[ωB97X-D3(BJ)] post-reaction complex in the gas-phase reaction of WF6 with Si(OH)(OSiH3)3 to give W(OH)F5 and SiF(OSiH3)3, singlet; second reactant: a molecular model of a lone silanol; surface modeled: silica: W–F distance (bond broken in the reaction) = 5.95 Å, W-F Mayer bond order (bond broken by the reaction) = 0.00, Si–O distance (bond broken in the reaction) = 3.53 Å, Si-O Mayer bond order (bond broken by the reaction) = 0.00, r_W–O (bond formed during the reaction) = 1.81 Å, W–O Mayer BO (bond made in the reaction) = 1.39
[ωB97X-D3(BJ)] association complex formed by W(CH3)3F3 and Al(CH3)3 in the gas phase before they exchange ligands to yield W(CH3)4F2 and Al(CH3)2F, singlet: W–F distance (bond broken in the reaction) = 2.00 Å, W-F Mayer bond order (bond broken by the reaction) = 0.57, Al–C distance (bond broken in the reaction) = 1.99 Å, Al-C Mayer bond order (bond broken by the reaction) = 0.96, r_W–C (bond formed during the reaction) = 3.61 Å, W–C Mayer BO (bond made in the reaction) = 0.10
[ωB97X-D3(BJ)] the transition state of the gas-phase ligand exchange WOF4 + Ga(CH3)3 → WO(CH3)F3 + Ga(CH3)2F, singlet path: W-F distance (breaking bond) = 2.58 Å, W-F Mayer bond order (breaking bond) = 0.14, Ga-C distance (breaking bond) = 2.91 Å, Ga-C Mayer bond order (breaking bond) = 0.07, bond-forming W···C distance = 2.16 Å, Mayer bond order of the forming W-C bond = 0.98
[ωB97X-D3(BJ)] the gas-phase ligand exchange WO2Cl2 + SiF4 → WO2ClF + SiClF3: r(W–F) for the bond formed in the first product = 1.85 Å, MBO(W–F) for the new bond in the first product = 0.96, Hirshfeld charge q(W) in the first product = 0.89 e, length of the newly formed Si–Cl bond in the second product = 2.00 Å, Si-Cl Mayer BO (bond formed, product 2) = 1.28, Hirshfeld charge of the silicon atom in the second product = 0.59 e